Simulation summary

At the PBEsol level, Ca$_2$Mg$_{10}$AlIn$_2$Ga (C2) (remark: doubtful: the cell and its end members may not have kept one structure) shows an enthalpy of mixing ΔH$_{mix}$ from the C2/c end members CaMg$_5$InGa and CaMg$_5$AlIn of -0.221 meV/atom.